DFT results

compound; case; method; remark; energy required to break the bond at T = 0 K [eV]
the gas-phase dissociation GaMe3(NCMe) → GaMe3 + MeCN; NCMe: acetonitrile; PBE0-D3(BJ)//ωB97X-D3(BJ); not checked against measurements; 0.43